{"formula": "Cs₂TlBiBr₆", "sg": "Fm-3m", "case": "(001) biaxial strain, ε∥ = -2.4%, ε⊥ = 0", "xc": "DFT-PBE", "hole mass (harmonic mean over directions) [m_e]": 0.148, "energy relative to the unstrained cell [meV/atom]": 6.753, "mean in-plane stress, positive in tension [GPa]": -1.064}
{"formula": "cesium strontium bromide", "sg": "Pnma", "xc": "LAK", "hole mass (harmonic mean over directions) [m_e]": 1.433}
{"formula": "MgCu2SnS4", "sg": "I-4", "case": "+0.75% uniaxial strain along [001]", "xc": "GLLB-SC", "hole mass (harmonic mean over directions) [m_e]": 0.447}
{"formula": "Sr2ZrSnO6", "sg": "I4/m", "xc": "DFT-PBEsol", "remark": "doubtful", "hole mass (harmonic mean over directions) [m_e]": 2.342}
{"formula": "rhombohedral BiAlO₃", "xc": "DFT-PBE", "hole mass (harmonic mean over directions) [m_e]": 1.792}
{"formula": "InScO₃", "sg": "Cm", "xc": "mBJ", "hole mass (harmonic mean over directions) [m_e]": 3.362}
{"formula": "Te₂Ta₂Se₉", "sg": "Fdd2", "xc": "DFT-r2SCAN", "hole mass (harmonic mean over directions) [m_e]": 0.813}
{"formula": "monoclinic aluminum niobate", "case": "+1% [001] uniaxial strain, lateral dimensions fixed", "xc": "DFT-PBEsol", "hole mass (harmonic mean over directions) [m_e]": 2.889, "energy relative to the unstrained cell [meV/atom]": 1.107, "uniaxial stress, positive in tension [GPa]": 3.195}
{"formula": "GeTeO₄", "sg": "Cmmm", "xc": "DFT-PBEsol", "hole mass (harmonic mean over directions) [m_e]": 0.552, "shear modulus (Hill average) [GPa]": 76.60, "Young's modulus (Hill average) [GPa]": 202.1}
{"formula": "ScBiFe₂O₆", "sg": "R3", "xc": "rSCAN", "hole mass (harmonic mean over directions) [m_e]": 1.485, "largest spin moment on one atom [μB]": 3.949}
{"formula": "Zn₃InScO₆", "sg": "R3m", "case": "in the unit cell of Zn₃InGaO₆", "xc": "DFT (LDA)", "hole mass (harmonic mean over directions) [m_e]": 1.006}
{"formula": "Ge2SSe", "sg": "Pmn21", "xc": "rev-vdW-DF2", "hole mass (harmonic mean over directions) [m_e]": 0.317}
{"formula": "MoSeS", "sg": "P-6m2", "xc": "PBE+D3(BJ)", "hole mass (harmonic mean over directions) [m_e]": 0.876}
{"formula": "Ga₅AlN₆", "sg": "Cm", "xc": "DFT-PBE", "hole mass (harmonic mean over directions) [m_e]": 0.447, "shear modulus (Hill average) [GPa]": 106.5, "Young's modulus (Hill average) [GPa]": 265.9, "Poisson's ratio (Hill average)": 0.248, "Vickers hardness (empirical estimate) [GPa]": 16.08}
{"formula": "Sc3AlO6", "sg": "Cm", "xc": "DFT-PBE", "hole mass (harmonic mean over directions) [m_e]": 2.551}
{"formula": "Cd₃BeS₂Se₂", "sg": "P3m1", "xc": "DFT-PBE", "hole mass (harmonic mean over directions) [m_e]": 0.382}
{"formula": "Sc₂InAl₃Mg₃O₁₂", "sg": "Cm", "xc": "DFT-r2SCAN", "remark": "doubtful", "hole mass (harmonic mean over directions) [m_e]": 2.378}
{"formula": "InGaAl₂Se₆", "sg": "R3", "case": "sheared by +3.38% between the [0001] and [1-100] axes", "xc": "DFT-PBEsol", "remark": "doubtful: the gap is so narrow that the bands may be inverted", "hole mass (harmonic mean over directions) [m_e]": 0.493}
{"formula": "Ge₄SSe₂Te", "sg": "Pm", "xc": "PW91", "hole mass (harmonic mean over directions) [m_e]": 0.531}
{"formula": "ScPbSe2I", "sg": "I-4m2", "xc": "AM05", "hole mass (harmonic mean over directions) [m_e]": 2.325}
{"formula": "zinc-blende beryllium sulfide", "case": "-3% [001] uniaxial strain, lateral dimensions fixed", "xc": "DFT-PBE", "hole mass (harmonic mean over directions) [m_e]": 0.452, "energy relative to the unstrained cell [meV/atom]": 6.599, "uniaxial stress, positive in tension [GPa]": -4.852}
{"formula": "tetragonal rutile tin dioxide", "xc": "DFT-r2SCAN", "hole mass (harmonic mean over directions) [m_e]": 1.422}
{"formula": "Li₂TaNbSe₆", "sg": "R3", "xc": "DFT-PBE", "hole mass (harmonic mean over directions) [m_e]": 0.488}
{"formula": "Tl₂InI₃", "sg": "Cmmm", "xc": "DFT-PBEsol", "hole mass (harmonic mean over directions) [m_e]": 0.324}